First-principles data

[r2SCAN-D4//ωB97X-D3(BJ)] gas-phase dissociative electron attachment e⁻ + SnH2Me → SnH2⁻ + CH3 (remark: not checked against measurements): thermochemical threshold energy at 0 K = 0.35 eV
[GGA-PBEsol] 4-atom Ni cluster on a θ-TaN(0001) slab whose next N plane is replaced entirely by NH, putative global minimum, unreacted with the surface (remark: the same calculation in r2SCAN+rVV10 missed its lab check; rests on an intact structure that is metastable against reacting with the surface; an idealized termination): binding energy per atom against isolated adatoms (positive if bound) = 0.29 eV, energy per atom relative to the bulk metal = 1.89 eV, binding energy per atom against free atoms (positive if bound) = 3.57 eV, energy to split into adsorbed clusters of 2 and 2 atoms = 3.12 eV